According to rev-vdW-DF2, the dissociation of adsorbed CHCHO into adsorbed C2H2 and O on Mo(110) has a C-O bond length in the transition state (breaking bond) of 1.64 Å, an imaginary frequency of the transition state (magnitude, rigid slab) of 333 cm-1, a net Bader charge on the adsorbate in the activated complex of -1.64 e and a ZPE difference between transition state and initial state of -0.08 eV.
According to rev-vdW-DF2, CHOH* → CH* + OH* on Ru(0001) has a C-O bond length in the transition state (breaking bond) of 1.99 Å, an imaginary frequency of the transition state (magnitude, rigid slab) of 366 cm-1, a net Bader charge on the adsorbate in the activated complex of -0.64 e and a ZPE difference between transition state and initial state of -0.07 eV.